DFT results

Compound	Space group	Theory	Calculated energy gap [eV]
CaMg2ZnBi2N6	P1	HSE06	1.27